Calculated properties

[r2SCAN+rVV10] one Li atom on free-standing pristine monolayer GaSe, where it lands: Bader charge of Li = 0.91 e, shortest Li-Se distance = 2.58 Å
[r2SCAN ΔSCF on r2SCAN+rVV10 geometries] pristine TiN (100) facet, C atom (in C4H12NSi; bonded to 3 H and Si; one of 2 alike) of the adsorbed product of the step SiMe2(NMe2)2 → SiMe2(NMe2)* + NMe2*, coverage 0.86 per nm² (remark: not checked against measurements; the product may have lower forms): initial-state part of the C 1s shift (relative to C bonded to 3 H and Si in gaseous SiMe2(NMe2)2, after adding the adsorbate-free surface's work function) = -0.37 eV
[LAK on r2SCAN geometries] amorphous In-Ga-Zn oxide (In:Ga:Zn = 2:1:2), O atom (neighbours Ga at 1.91 Å (which has 4 O), Zn at 2.00 Å (4 O), Zn at 2.08 Å (4 O), In at 2.31 Å (5 O); 2.37 Å from the defect) at interstitial H (charge 0; as H on metal; nearest metals Zn at 1.7 Å, Zn at 2.0 Å, In at 3.1 Å, Ga at 3.1 Å and Zn at 3.3 Å) (remark: a learned potential made the glass; the structure isn't a minimum in HSE06; this form is never the stable one in HSE06): net s spin on the atom (in its PAW sphere) = 0.006 electrons, net p spin on the atom (in its PAW sphere) = 0.143 electrons
[optB88-vdW//rev-vdW-DF2] SiCl(CH3)2* on W(110) (remark: the same calculation in rev-vdW-DF2 missed its lab check; some starts fell apart, so it may be short-lived): formation energy (against CH4(g), SiH4(g), HCl(g) and H2(g)) = -2.00 eV